hybrid DFT (HSE06) run on tetragonal Ag2CuPS4 in I-4, no. 82, (100) face, film thickness 13.8 Å finished: calculated band gap Eg = 2.64 eV
GAM run on gray As in R-3m, sheet, 1 layer finished: calculated band gap Eg = 1.82 eV; vs lab value: bulk As (amorphous): band gap = 1.18 eV (300 K)
hybrid DFT (HSE06) run on CoAl in P3m1, (11-20) surface, 5.3 Å film (remark: doubtful) finished: electronic density of states near the Fermi level (within about 0.2 eV) = 0.235 states/eV per atom, spin polarization near the Fermi level = 24.46 %
vdW-DF-cx run on orthorhombic Ti2Ni2GeSi in Pmc21, no. 26, (010) face, film thickness 14.0 Å finished: workfunction = 3.66 eV